Simulation summary

Within r2SCAN meta-GGA, ordered Ge₀.₃₇₅Si₀.₆₂₅ in Cm, monoclinic (under uniaxial strain of +1.5% in the [100] direction) is found to have a lowest optical phonon at the zone centre (negative if imaginary) of 88.01 cm⁻¹.
Within PET-OMat-S (machine-learned potential), BaSrHfTiO₆ in F4̄3m, cubic (under biaxial strain of +1.2% in the (110) plane) is found to have a volume of 13.8 Å³ per atom.
Sr₃Ti₄Mn₂O₁₅ in C2/m, monoclinic was studied in PBE+U, where its formation energy equals -3.08 eV per atom.
Within r2SCAN+D3(BJ), In2SSe2 in P-3m1 (-1% biaxial strain in the (0001) plane) is found to have a calculated band gap of 0.41 eV.